Calculated properties

lone C ad-atom on Ag(110) by r²SCAN+rVV10 => closest Ag separation at the diffusion saddle point (lowest-barrier hop) 2.12 Å, vertical distance above the clean surface's outermost atom at the saddle of the minimum-barrier hop 0.42 Å, Bader charge at the transition state of the lowest-barrier hop -0.63 e, magnitude of the adatom's Hirshfeld magnetic moment (spin only) at the easiest hop's transition state 0.00 μB